DFT results

compound	space group	case	theory	remark	result
LuAgOTe	P4/nmm	-	r²SCAN	-	E<sub>f</sub> -1.95 eV per atom
ordered Sr<sub>2</sub>ZrGe<sub>0.5</sub>Si<sub>0.5</sub>O<sub>6</sub>	R-3	-	HSE06	-	calculated electronic band gap 5.66 eV
CaZr3N3H	Pm-3m	-	r²SCAN	-	E<sub>f</sub> -1.29 eV per atom
Sr3PbSe4	I4/mmm	(101) surface	r2SCAN+rVV10	-	surface energy σ 0.57 J/m2
V<sub>3</sub>Tc<sub>2</sub>	I4/mmm	(105) facet	r²SCAN	-	vacuum work function 4.69 eV
Ag2Ni3O6	C2/m	-	r2SCAN+U	-	E<sub>f</sub> -0.73 eV per atom
Sr<sub>5</sub>LaAlHf<sub>3</sub>Ge<sub>2</sub>O<sub>18</sub>	P3	-	HSE06	-	calculated electronic band gap 6.41 eV
Ca<sub>6</sub>Nb<sub>21</sub>C<sub>26</sub>	Fm-3m	-	r²SCAN	the magnetic order is undecided	max. atomic moment 0.03 Bohr magnetons; magnetization 0.02 T; Fermi-level spin polarization magnitude 2 %